DFT results

Mg3Au4In4 (Immm) / r2SCAN meta-GGA / interband ε2 (0.5 eV) 136 / interband ε2 (0.75 eV) 83 / interband ε2 (1 eV) 62 / interband ε2 (1.25 eV) 43 / interband ε2 (1.5 eV) 32 / interband ε2 (2 eV) 15
Zr3NiRh2Al3 (P-62m) / r2SCAN meta-GGA / interband ε2 (0.5 eV) 44 / interband ε2 (0.75 eV) 24 / interband ε2 (1 eV) 26 / interband ε2 (1.25 eV) 39 / interband ε2 (1.5 eV) 32 / interband ε2 (2 eV) 28
CaYAgAu (F-43m) / r2SCAN meta-GGA / interband ε2 (3 eV) 6.0 / interband ε2 (5 eV) 6.6
CaLa2Pd3 (P4/mmm) / r2SCAN meta-GGA / interband ε2 (0.5 eV) 34 / interband ε2 (0.75 eV) 13 / interband ε2 (1 eV) 11 / interband ε2 (1.25 eV) 16 / interband ε2 (1.5 eV) 19 / interband ε2 (2 eV) 16
BaFe2H6 (P6/mmm) / r2SCAN meta-GGA / interband ε2 (0.5 eV) 12 / interband ε2 (0.75 eV) 6.9 / interband ε2 (1 eV) 4.0 / interband ε2 (1.25 eV) 5.7 / interband ε2 (1.5 eV) 6.5 / interband ε2 (2 eV) 4.4
Pd3Ga2Al8 (Cmmm) / r2SCAN meta-GGA / interband ε2 (0.5 eV) 68 / interband ε2 (0.75 eV) 52 / interband ε2 (1 eV) 41 / interband ε2 (1.25 eV) 35 / interband ε2 (1.5 eV) 28 / interband ε2 (2 eV) 36
CaLa2MgO (P4/mmm) / r2SCAN+rVV10 / interband ε2 (0.5 eV) 48 / interband ε2 (0.75 eV) 28 / interband ε2 (1 eV) 19 / interband ε2 (1.25 eV) 23 / interband ε2 (1.5 eV) 21 / interband ε2 (2 eV) 13
Au2BiSb (R-3m) / r2SCAN+rVV10 / interband ε2 (0.5 eV) 127 / interband ε2 (0.75 eV) 38 / interband ε2 (1 eV) 25 / interband ε2 (1.25 eV) 28 / interband ε2 (1.5 eV) 27 / interband ε2 (2 eV) 25
WRu4Ga3 (R-3m) / r2SCAN meta-GGA / interband ε2 (0.5 eV) 15 / interband ε2 (0.75 eV) 7.2 / interband ε2 (1 eV) 15 / interband ε2 (1.25 eV) 22 / interband ε2 (1.5 eV) 21 / interband ε2 (2 eV) 23
La3Mg3Ru2 (C2/m) / r2SCAN meta-GGA / interband ε2 (0.5 eV) 55 / interband ε2 (0.75 eV) 42 / interband ε2 (1 eV) 29 / interband ε2 (1.25 eV) 26 / interband ε2 (1.5 eV) 23 / interband ε2 (2 eV) 19
TiNi3Al2 (P-3m1) / r2SCAN meta-GGA / interband ε2 (0.5 eV) 81 / interband ε2 (0.75 eV) 39 / interband ε2 (1 eV) 30 / interband ε2 (1.25 eV) 17 / interband ε2 (1.5 eV) 15 / interband ε2 (2 eV) 15
YbPdGa2 (Cmcm) / r2SCAN meta-GGA / interband ε2 (3 eV) 11 / interband ε2 (5 eV) 7.9
Sr2AgIn4Ga3 (P-4m2) / r2SCAN meta-GGA / interband ε2 (3 eV) 17 / interband ε2 (5 eV) 4.4
Sr2La4Sb3O2 (I4/mmm) / r2SCAN+rVV10 / interband ε2 (0.5 eV) 17 / interband ε2 (0.75 eV) 19 / interband ε2 (1 eV) 5.2 / interband ε2 (1.25 eV) 7.9 / interband ε2 (1.5 eV) 6.6 / interband ε2 (2 eV) 3.6
LaIr3 (R-3m) / r2SCAN meta-GGA / interband ε2 (3 eV) 18 / interband ε2 (5 eV) 9.7
Sc2TaC3 (C2/m) / r2SCAN meta-GGA / interband ε2 (0.5 eV) 53 / interband ε2 (0.75 eV) 36 / interband ε2 (1 eV) 17 / interband ε2 (1.25 eV) 13 / interband ε2 (1.5 eV) 13 / interband ε2 (2 eV) 11